the (001) Fe5Ni6Ge surface (Immm, orthorhombic) (10.5 Å thick film) was studied in r2SCAN, where its average DOS within approximately ±0.2 eV of the Fermi level equals 0.612 states/eV per atom, its spin polarisation of the electronic states near the Fermi level equals -54.56 % and its largest single-site spin moment (m_max) equals 3.293 Bohr magnetons.

Within MS0, the (100) In2GeSTe2 surface (I4mm, tetragonal) (8.4 Å thick film) is found to have an E_vac − E_VBM of 4.51 eV.

Within optPBE-vdW, the (100) Ti3Sn surface (I4/mmm, tetragonal) (8.0 Å thick film) (remark: doubtful: it includes the strain energy of another functional's geometry) is found to have a surface energy σ of 1.65 J m⁻².

Ca substituting for Sr (CaSr) in Sr2Cu3O5 (Cmmm, orthorhombic) (site fraction 1/8) was studied in MACE-MPA-0 (machine-learned potential), where its ΔE_sub equals -0.10 eV.

Within rev-vdW-DF2, cinnabar-type mercuric selenide (P3_221, trigonal) is found to have a lattice parameter a of 4.319 angstrom and a unit-cell edge length c of 9.851 angstrom.

the (110) Rb2PdF3Cl surface (Amm2, orthorhombic) (3.5 Å thick film) was studied in HISS, where its calculated energy band gap equals 5.40 eV.

Within LDA, Sc substituting for Pu (ScPu) in PuPd5Al2 (C2/m, monoclinic) (site fraction 1/4) (remark: doubtful) is found to have an average DOS within approximately ±0.4 eV of the Fermi level of 1.026 states/eV per atom, a spin polarisation of the electronic states near the Fermi level of 73.07 %, a net spin magnetisation per cell of 14.82 Bohr magnetons and a largest single-site spin moment (m_max) of 4.659 Bohr magnetons.

A neutral Cl interstitial (Cl_i) in K3YCl6 (R-3, rhombohedral) (calculated in a cell of 30 atoms) was studied in r2SCAN (remark: doubtful: the cell, or its vacuum, may be too small for this result), where its maximum host-atom displacement Δr_max equals 1.145 angstrom.